Simulation summary

When a $\mathrm{Re_{Mo}}$ center in hexagonal Mo$_{2}$Ga$_{2}$C (P6$_{3}$/mmc) (1 in 16) is calculated with GGA-PBEsol, the N(E) within ~0.4 eV of E$_{F}$ is 0.396 states/eV per atom. We ran HSE06 on a $\mathrm{Hg_{Zn}}$ center in rhombohedral Zn$_{3}$Si$_{3}$WO$_{12}$ (R3) (1 in 6) and found that its a-axis lattice constant is 10.98 Å, its c-axis lattice parameter is 7.456 Å, its mean dopant–neighbour distance over the 4 closest atoms is 2.236 Å and its lattice volume change on a per-atom basis is 1.814 %.